Simulation summary

Task: estimate the DFT (r2SCAN) result for rhodium interstitial in amorphous Nb2O5 (+3 charge state, Fermi level at the middle of the gap, averaged over supercells using the most stable site in each) (remark: not checked against measurements; a learned potential made the glass).
Answer: formation energy in the Rh-rich limit (bulk Rh reference) -0.39 eV and formation energy with μ_Rh set to the energy of an isolated Rh atom -5.79 eV

Task: estimate the optB86b-vdW on r2SCAN geometries result for Sb on Al's site in CuAl2 (space group I4/mcm) (rich limits set by the pure elements or spontaneous vacancies, ignoring other compounds) (remark: not checked against measurements).
Answer: solution energy of Sb under Cu-rich conditions, relative to bulk Sb 0.48 eV and solution energy of Sb under Al-rich conditions, relative to bulk Sb 0.73 eV

Task: estimate the DFT (r2SCAN) result for interstitial O (O_i) in dimolybdenum carbide (space group No. 60) (lowest-energy site, O coordinated by 4 Mo, host C atoms relaxed off their lattice sites, O supplied by H2O releasing H2) (remark: not checked against measurements; the lowest interstitial has a host atom off its site, which may take a high barrier to reach; in the undisturbed crystal it would dissolve less, bind to vacancies more strongly and perhaps move faster).
Answer: energy of solution ΔE_sol (ZPE not included) 2.01 eV and ZPE-corrected solution energy 1.82 eV

Task: estimate the optB86b-vdW on r2SCAN geometries result for a Sc-on-Al substitution (Sc_Al) in OsAl intermetallic (space group No. 221) (rich limits from the elemental reference phases or the onset of spontaneous vacancy formation, neglecting secondary compound phases) (remark: not checked against measurements).
Answer: solution energy of Sc under Os-rich conditions, relative to bulk Sc -0.71 eV and solution energy of Sc under Al-rich conditions, relative to bulk Sc 0.03 eV

Q: What does RPBE on r2SCAN geometries give for an extra P atom in amorphous W64B20N16 (relaxed from the largest voids, mean over sites) (remark: not checked against measurements; a learned potential made the glass)?
A: The formation energy in the P-rich limit (bulk P reference) is 0.01 eV.

Q: What does RPBE on r2SCAN geometries give for a K-on-vanadium substitution (K_V) in vanadium nitride (space group No. 187) (remark: not checked against measurements; a structure wasn't relaxed in its final electronic state)?
A: The defect formation energy of dissolved K, chemical potentials fixed by bulk K and bulk V is 9.66 eV.

Q: What does PBEsol on r2SCAN geometries give for an extra Zn atom in hydrogenated amorphous silicon, with 10% H (charge +2, Fermi level at mid-gap, mean over cells' lowest sites) (remark: not checked against measurements; a learned potential made the glass; charge or spin leaves the guest in some cells; the glass settled further in some cells)?
A: The formation energy in the Zn-rich limit (bulk Zn reference) is 0.73 eV and the formation energy with μ_Zn set to the energy of an isolated Zn atom is -0.85 eV.

Task: estimate the DFT (r2SCAN) result for a Fe-on-W substitution (Fe_W) in ditungsten carbide (space group No. 162) (rich limits from the elemental reference phases or the onset of spontaneous vacancy formation, neglecting secondary compound phases) (remark: not checked against measurements).
Answer: solution energy of Fe under W-rich conditions, relative to bulk Fe 0.48 eV and solution energy of Fe under C-rich conditions, relative to bulk Fe 0.44 eV

Task: estimate the optB86b-vdW on r2SCAN geometries result for a Cu-on-Ru substitution (Cu_Ru) in Ru2Al3 intermetallic (space group No. 139) (rich limits from the elemental reference phases or the onset of spontaneous vacancy formation, neglecting secondary compound phases) (remark: not checked against measurements).
Answer: solution energy of Cu under Ru-rich conditions, relative to bulk Cu 1.13 eV and solution energy of Cu under Al-rich conditions, relative to bulk Cu -0.54 eV

Q: What does RPBE on r2SCAN geometries give for an Ir-on-Ta substitution (Ir_Ta) in tantalum nitride (space group No. 187) (remark: not checked against measurements; may not be converged with the cell's size)?
A: The defect formation energy of dissolved Ir, chemical potentials fixed by bulk Ir and bulk Ta is 4.64 eV.

Task: estimate the PBEsol on rescaled r2SCAN geometries result for one Ar atom captured by the Si monovacancy in trinickel silicide (space group No. 221) (Ar coordinated by 12 Ni, vacancy formation energy included, Ar referenced to Ar gas and removed Si to elemental Si) (remark: not checked against measurements).
Answer: energy of solution ΔE_sol (ZPE not included) 8.94 eV and ZPE-corrected solution energy (ZPE from r2SCAN) 8.97 eV

Q: What does DD-PBE0 on r2SCAN geometries give for rhodium interstitial in amorphous SnO2 (+3 charge state, Fermi level at the middle of the gap, averaged over supercells using the most stable site in each) (remark: not checked against measurements; a learned potential made the glass; charge or spin leaves the guest in some cells; an electronic state is unsure; this method may prefer other sites)?
A: The formation energy with μ_Rh set to the energy of an isolated Rh atom is -7.27 eV.

Q: What does RPBE on r2SCAN geometries give for a Li-on-Al substitution (Li_Al) in platinum dialuminide (space group No. 225) (rich limits from the elemental reference phases or the onset of spontaneous vacancy formation, neglecting secondary compound phases) (remark: not checked against measurements)?
A: The solution energy of Li under Pt-rich conditions, relative to bulk Li is -0.60 eV and the solution energy of Li under Al-rich conditions, relative to bulk Li is 0.72 eV.

Task: estimate the r2SCAN+rVV10 result for one NO molecule in amorphous SiO2 of ordinary density, built by bond switching (at one cell's lowest site, centred 3.1 Å from the nearest atom of the undisturbed glass, closest contact O to O 2.92 Å) (remark: not checked against measurements; the glass is a bond-switching model; the search can miss sites where the gas takes an electron or reacts).
Answer: incorporation energy E_inc (free-gas reference, negative means bound) -0.35 eV and zero-point correction to the dissolution energy 0.03 eV

Task: estimate the optB86b-vdW on r2SCAN geometries result for a Rh-on-Co substitution (Rh_Co) in cobalt disilicide (space group No. 225) (rich limits from the elemental reference phases or the onset of spontaneous vacancy formation, neglecting secondary compound phases) (remark: not checked against measurements).
Answer: solution energy of Rh under Co-rich conditions, relative to bulk Rh 0.11 eV and solution energy of Rh under Si-rich conditions, relative to bulk Rh -1.23 eV

Task: estimate the DFT (r2SCAN) result for F trapped at a vacancy of N in Ta4N3 (space group I4/mmm) (the lowest of the inequivalent N sites, F next to 5 Ta and 4 N, including the vacancy's formation, F taken from F2 gas, removed N referred to the pure element) (remark: not checked against measurements).
Answer: energy of solution ΔE_sol (ZPE not included) 0.83 eV and ZPE-corrected solution energy 0.86 eV

Q: What does PBEsol on r2SCAN geometries give for an added Ca atom in a-SiCN:H (H content 21 at.%) (for q = 0, averaged over cells with only the lowest-energy site of each counted) (remark: not checked against measurements; the glass is a bond-switching model; the guest binds to a flaw of the glass in some cells; the glass settled further in some cells; this method may prefer other sites)?
A: The formation energy in the Ca-rich limit (bulk Ca reference) is -2.83 eV and the formation energy with μ_Ca set to the energy of an isolated Ca atom is -4.94 eV.

Q: What does PBEsol on r2SCAN geometries give for rhodium interstitial in amorphous ZrO2 (+1 charge state, Fermi level at the middle of the gap, averaged over supercells using the most stable site in each) (remark: not checked against measurements; a learned potential made the glass)?
A: The formation energy in the Rh-rich limit (bulk Rh reference) is 1.66 eV and the formation energy with μ_Rh set to the energy of an isolated Rh atom is -5.01 eV.

Q: What does DFT (r2SCAN) give for a Co-on-Mo substitution (Co_Mo) in trimolybdenum silicide (space group No. 223) (remark: not checked against measurements)?
A: The defect formation energy of dissolved Co, chemical potentials fixed by bulk Co and bulk Mo is 1.29 eV.

Task: estimate the PBEsol on r2SCAN geometries result for interstitial Au (Au_i) in vanadium aluminum carbide (space group No. 194) (remark: not checked against measurements).
Answer: Au defect formation energy (reference: elemental bulk Au) 2.95 eV

Task: estimate the PBEsol on r2SCAN geometries result for an Ag-on-Si substitution (Ag_Si) in palladium silicide (space group No. 189) (lowest-energy inequivalent site, rich limits bounded by the elemental phases or spontaneous vacancy formation, competing compounds not considered) (remark: not checked against measurements).
Answer: solution energy of Ag under Pd-rich conditions, relative to bulk Ag 0.02 eV and solution energy of Ag under Si-rich conditions, relative to bulk Ag 2.32 eV

Task: estimate the PBEsol on r2SCAN geometries result for interstitial Nb (Nb_i) in molybdenum disilicide (space group No. 139) (remark: not checked against measurements; may not be converged with the cell's size; it pushes an atom of Mo off its site).
Answer: Nb defect formation energy (reference: elemental bulk Nb) 7.15 eV

Q: What does optB86b-vdW on r2SCAN geometries give for interstitial Os (Os_i) in iridium oxide (space group No. 136) (remark: not checked against measurements; it pushes an atom of Ir off its site)?
A: The Os defect formation energy (reference: elemental bulk Os) is 5.59 eV.

Q: What does DFT (r2SCAN) give for a K-on-Si substitution (K_Si) in titanium monosilicide (space group No. 62) (rich limits from the elemental reference phases or the onset of spontaneous vacancy formation, neglecting secondary compound phases) (remark: not checked against measurements)?
A: The solution energy of K under Ti-rich conditions, relative to bulk K is 5.24 eV and the solution energy of K under Si-rich conditions, relative to bulk K is 6.85 eV.

Q: What does DFT (r2SCAN) give for a Cr-on-Ta substitution (Cr_Ta) in tantalum hemicarbide (space group No. 164) (remark: not checked against measurements)?
A: The defect formation energy of dissolved Cr, chemical potentials fixed by bulk Cr and bulk Ta is 1.67 eV.

Task: estimate the r2SCAN+rVV10 on r2SCAN geometries result for one additional W atom in an amorphous SiOₓ network with x = 1.5 (for q = 0, averaged over cells with only the lowest-energy site of each counted) (remark: not checked against measurements; the glass is a bond-switching model).
Answer: formation energy in the W-rich limit (bulk W reference) 4.26 eV and formation energy with μ_W set to the energy of an isolated W atom -4.10 eV

Q: What does r2SCAN+rVV10 on r2SCAN geometries give for rhodium interstitial in amorphous Ga2O3 (for q = 0, averaged over cells with only the lowest-energy site of each counted) (remark: not checked against measurements; a learned potential made the glass; charge or spin leaves the guest in some cells)?
A: The formation energy in the Rh-rich limit (bulk Rh reference) is 1.73 eV and the formation energy with μ_Rh set to the energy of an isolated Rh atom is -4.06 eV.

Q: What does HSE06 on r2SCAN geometries give for nickel interstitial in amorphous ZrSiO4 (+1 charge state, Fermi level at the middle of the gap, averaged over supercells using the most stable site in each) (remark: not checked against measurements; a learned potential made the glass)?
A: The formation energy with μ_Ni set to the energy of an isolated Ni atom is -3.54 eV.

Q: What does PBEsol on r2SCAN geometries give for tin interstitial in amorphous Ta3N5 (+3 charge state, Fermi level at the middle of the gap, averaged over supercells using the most stable site in each) (remark: not checked against measurements; a learned potential made the glass; charge or spin leaves the guest in some cells)?
A: The formation energy in the Sn-rich limit (bulk Sn reference) is -1.08 eV and the formation energy with μ_Sn set to the energy of an isolated Sn atom is -4.64 eV.

Task: estimate the DFT (r2SCAN) result for a Re-on-Al substitution (Re_Al) in titanium aluminum nitride (TiAlN2) (space group No. 141) (chemically ordered alloy) (remark: not checked against measurements).
Answer: defect formation energy of dissolved Re, chemical potentials fixed by bulk Re and bulk Al 2.71 eV

Task: estimate the RPBE on r2SCAN geometries result for interstitial Na in IrSi (space group Pnma) (remark: not checked against measurements; it pushes an atom of Ir off its site).
Answer: Na defect formation energy (reference: elemental bulk Na) 3.13 eV

Q: What does optB86b-vdW on r2SCAN geometries give for interstitial Au (Au_i) in Ti2CN (space group No. 141) (chemically ordered alloy) (remark: not checked against measurements; it pushes an atom of C off its site)?
A: The Au defect formation energy (reference: elemental bulk Au) is 10.10 eV.